Simulation summary

Formula, Space group, System, Method, Remark, Surface energy σ [J m⁻²]
WP, I41md, "(110) surface, 3.4 Å film", WC, doubtful: it includes the strain energy of another functional's geometry, 2.2
intermetallic ZrNbZn2(010) surface, Amm2, thickness t = 7.9 Å, optB88-vdW, doubtful: it includes the strain energy of another functional's geometry, 1.9
Ru, Fm-3m, "(001) surface, 3.7 Å film", CHGNet 0.3.0 (machine-learned potential), -, 2.2
β-KBiS2(10-10) surface, -, thickness t = 7.2 Å, DFT (PBE), -, 0.5
corundum-type In2O3, R-3c, "(0001) surface, 19.3 Å film", DFT (PBEsol), -, 1.2
L11 NiCu, R-3m, "(10-10) surface, 4.3 Å film", EAM (force field), -, 2.9
NiAs-type CrTe(10-10) surface, P63/mmc, thickness t = 14.0 Å, revPBE, doubtful: it includes the strain energy of another functional's geometry, 0.3
cubic ZnS(110) surface, -, thickness t = 11.4 Å, Stillinger-Weber (force field), -, 1.2
ordered Hf0.5Zr0.5C(110) surface, P4/mmm, thickness t = 7.0 Å, r2SCAN+SOC, -, 1.8
hexagonal La2O3(0001) surface, P-3m1, thickness t = 6.2 Å, DFT (PBE), -, 0.6
fluorite-type PtAl2, Fm-3m, "(111) surface, 10.2 Å film", PW91, doubtful: it includes the strain energy of another functional's geometry, 1.2
alpha-CuInSe2(110) surface, -, thickness t = 8.3 Å, DFT (PBE), -, 0.3
intermetallic PdNi(10-10) surface, R-3m, thickness t = 3.8 Å, DFT-LDA, -, 2.3
marcasite-type RuSb2, Pnnm, "(100) surface, 9.0 Å film", revPBE, doubtful: it includes the strain energy of another functional's geometry, 1.5
CrSi, P213, "(001) surface, 11.4 Å film", MACE-MPA-0 (machine-learned potential), -, 2.1
CrFeAs2, Pmc21, "(010) surface, 18.1 Å film", DFT (PBEsol), -, 2.0